{"formula": "CuRuTi2", "sg": "#225", "xc": "DFT-r2SCAN", "mean atomic volume [A^3/atom]": 14.4}